an O vacancy holding one H in amorphous In-Ga-Sn oxide (In:Ga:Sn = 1:1:1) (charge 0, with H bonded to Ga at 1.58 Å, and 2.47 Å from the nearest O) was studied in r2SCAN (remark: a learned potential made the glass), where its H Bader charge equals -0.41 e. H_O in a-InGeO (In:Ge = 5:1) (two H–In bonds (1.89 Å, 2.03 Å), first O neighbour of H at 2.74 Å, defect in the 0 charge state) was studied in r2SCAN (remark: a learned potential made the glass), where its H Bader charge equals -0.44 e. The V_B–H complex in hexagonal NbB2 (niobium diboride) [P6/mmm] (hydrogen with 1 B in its first coordination shell) was studied in r2SCAN (remark: the real crystal is probably full of vacancies, unlike this ideal one), where its H Bader charge equals -0.53 e and its H Bader volume equals 3.9 Å³. The V_Si–H complex in cubic NiSi2 (nickel disilicide) [Fm-3m] (H coordination: 1 Ni + 1 Si) was studied in r2SCAN, where its H Bader charge equals -0.38 e and its H Bader volume equals 5.4 Å³.